Computed values

CaY3Te4 (calcium yttrium telluride) (Cmmm, No. 65) | r²SCAN+rVV10 | E_form: -1.63 eV/atom
CrIrAl2 intermetallic (Fm-3m, No. 225) | DFT (r2SCAN) | E_form: -0.69 eV/atom
Ti6AlSi (P-6m2) | DFT (r2SCAN) | E_form: -0.38 eV/atom
LaB4 (lanthanum boride) (P4/mbm, No. 127) | DFT (r2SCAN) | E_form: -0.62 eV/atom
Ti3RhSi3 (titanium rhodium silicide) (Cmcm, No. 63) | DFT (r2SCAN) | E_form: -0.84 eV/atom
NaLiFePO4F (Pnma, No. 62) | r²SCAN+U | E_form: -2.50 eV/atom
ZrGe (zirconium germanide) (Cmcm, No. 63) | DFT (r2SCAN) | E_form: -0.86 eV/atom
Al2SrSi2O8 (P-3c1, No. 165) | DFT (r2SCAN) | E_form: -3.26 eV/atom
HfP2S7 (Fddd, No. 70) | r²SCAN+rVV10 | E_form: -0.72 eV/atom
EuScIn6 intermetallic (P4/mmm, No. 123) | DFT (r2SCAN) | E_form: -0.45 eV/atom
Ga3O3N (P-6, No. 174) | DFT (r2SCAN) | E_form: -1.61 eV/atom
Ca4SbBr5 (C2/m, No. 12) | r²SCAN+rVV10 | E_form: -2.03 eV/atom